Calculated properties

Formula	Theory	Result
SrHfO3(010) [Pnma] on top of SrBi2Ta2O9(100) [Cmc21]	r2SCAN+rVV10	closest atomic contact across the interface 2.14 Å; interface dipole potential step ΔV -1.10 eV
Pt(111) [Fm-3m] on top of MgBr2(0001) [P-3m1]	r2SCAN+rVV10	closest atomic contact across the interface 3.16 Å; interface dipole potential step ΔV 0.930 eV
Zr2InN(0001) [P63/mmc] on top of BN(110) [F-43m]	r2SCAN+rVV10	closest atomic contact across the interface 2.14 Å; interface dipole potential step ΔV -0.624 eV
Im-3m Mo(110) on Fm-3m CaF2(111), fit 3	r2SCAN+rVV10	closest atomic contact across the interface 2.37 Å; interface dipole potential step ΔV 1.36 eV
Au(110) [Fm-3m] on top of BiScO3(010) [Cc]	r2SCAN+rVV10	closest atomic contact across the interface 2.12 Å
Co2FeAl(110) [Fm-3m] on top of SrSnO3(001) [Pnma], fit 2	r2SCAN+rVV10	closest atomic contact across the interface 1.85 Å; interface dipole potential step ΔV 0.991 eV
Pm-3n Nb3Pt(111) on Fm-3m CdF2(111)	r2SCAN+rVV10	closest atomic contact across the interface 2.07 Å; interface dipole potential step ΔV -0.912 eV
LaNi2(111) [Fd-3m] on top of BeO(10-10) [P63mc]	r2SCAN+rVV10	closest atomic contact across the interface 2.52 Å; interface dipole potential step ΔV -0.471 eV
ScAl3(100) [Pm-3m] on top of ZnS(110) [F-43m]	r2SCAN+rVV10	closest atomic contact across the interface 2.47 Å; interface dipole potential step ΔV -0.576 eV
Al(111) [Fm-3m] on top of BaNiO3(10-10) [P63/mmc]	r2SCAN+rVV10	closest atomic contact across the interface 1.76 Å; interface dipole potential step ΔV 1.34 eV
R-3m SrSn2As2(0001) on I41/a CaZnF4(112)	r2SCAN+rVV10	closest atomic contact across the interface 2.72 Å; interface dipole potential step ΔV -0.356 eV
Fm-3m TiN(100) on Fm-3m BaF2(111), fit 3	r2SCAN+rVV10	closest atomic contact across the interface 2.04 Å; interface dipole potential step ΔV 1.30 eV
Ag(111) [Fm-3m] on top of CdF2(111) [Fm-3m]	r2SCAN+rVV10	closest atomic contact across the interface 2.48 Å; interface dipole potential step ΔV -0.356 eV
NbP(101) [I41md] on top of CoSb3(110) [Im-3]	r2SCAN+rVV10	closest atomic contact across the interface 2.19 Å; interface dipole potential step ΔV 0.0281 eV
Lu(0001) [P63/mmc] on top of Al2O3(0001) [R-3c]	r2SCAN+rVV10	closest atomic contact across the interface 2.30 Å; interface dipole potential step ΔV 1.07 eV
HfTe2(0001) [P-3m1] on top of BaTe(100) [Fm-3m]	r2SCAN+rVV10	closest atomic contact across the interface 3.81 Å; interface dipole potential step ΔV 0.424 eV